## Rh-Sn compound Rh$_2$Sn (space group #62)
r²SCAN results
real part of the dielectric function at 633 nm: -7.0
ε$_2$ at 633 nm: 21

## InPt2Dy (space group #194)
r²SCAN results
real part of the dielectric function at 633 nm: -3.9
ε$_2$ at 633 nm: 13

## La-Sc-Pd compound LaScPd (space group #129)
r²SCAN results
real part of the dielectric function at 633 nm: -4.5
ε$_2$ at 633 nm: 21

## SrSbAs (space group #8)
r²SCAN+rVV10 results
real part of the dielectric function at 633 nm: 12
ε$_2$ at 633 nm: 11

## samarium osmium boride (SmOs$_2$B$_2$) (space group #70)
r²SCAN results
real part of the dielectric function at 633 nm: 6.3
ε$_2$ at 633 nm: 25

## HfCo4Al8 (space group I4/mmm)
r²SCAN results
real part of the dielectric function at 633 nm: -0.23
ε$_2$ at 633 nm: 12

## HfZr2Ni9 (space group P4/mmm)
r²SCAN results
real part of the dielectric function at 633 nm: 18
ε$_2$ at 633 nm: 43

## InNb$_4$O$_5$F (space group #123)
r²SCAN results
real part of the dielectric function at 633 nm: 10
ε$_2$ at 633 nm: 14

## Mg2Ag4Zn3 (space group C2/m)
r²SCAN results
real part of the dielectric function at 633 nm: -11
ε$_2$ at 633 nm: 11

## Ca-Ag-Au compound CaAg$_3$Au (space group #107)
r²SCAN results
real part of the dielectric function at 633 nm: -11
ε$_2$ at 633 nm: 14

## Sr-Sc-In compound SrSc$_4$In$_5$ (space group #123)
r²SCAN results
real part of the dielectric function at 633 nm: -2.3
ε$_2$ at 633 nm: 20

## NpSiH (space group #63)
r²SCAN results
real part of the dielectric function at 633 nm: 4.5
ε$_2$ at 633 nm: 15

## cerium platinum phosphide (CePt$_4$P$_2$) (space group #62)
r²SCAN results
real part of the dielectric function at 633 nm: 3.3
ε$_2$ at 633 nm: 19

## In3Ga4Sn (space group Pmmn)
r²SCAN results
real part of the dielectric function at 633 nm: -40
ε$_2$ at 633 nm: 26

## Zr2RuGa8 (space group P4/mmm)
r²SCAN results
real part of the dielectric function at 633 nm: -0.43
ε$_2$ at 633 nm: 20

## Hf-Ti-Mn-In compound HfTiMnIn (space group #99)
r²SCAN results
real part of the dielectric function at 633 nm: 5.0
ε$_2$ at 633 nm: 21

## FrInPb (space group P4/nmm)
r²SCAN results
real part of the dielectric function at 633 nm: 3.3
ε$_2$ at 633 nm: 15

## Sc$_4$COS$_2$ (space group #10)
r²SCAN results
real part of the dielectric function at 633 nm: 1.8
ε$_2$ at 633 nm: 3.4

## Cu4Si (space group Imma)
r²SCAN results
real part of the dielectric function at 633 nm: -7.0
ε$_2$ at 633 nm: 15

## Hf-Zr-Mn-Fe compound HfZrMnFe (space group #216)
r²SCAN results
real part of the dielectric function at 633 nm: 0.88
ε$_2$ at 633 nm: 10

## Ni9GeAs2 (space group P4/mmm)
r²SCAN results
real part of the dielectric function at 633 nm: -15
ε$_2$ at 633 nm: 26

## molybdenum chromium silicide (MoCrSi$_4$) (space group #12)
r²SCAN results
real part of the dielectric function at 633 nm: 23
ε$_2$ at 633 nm: 9.3

## Pd-Pt-Ga compound Pd$_7$Pt$_2$Ga$_2$ (space group #44)
r²SCAN results
real part of the dielectric function at 633 nm: -11
ε$_2$ at 633 nm: 22

## La-Rh-Pt-Zn compound La$_2$RhPtZn$_4$ (space group #38)
r²SCAN results
real part of the dielectric function at 633 nm: 3.1
ε$_2$ at 633 nm: 17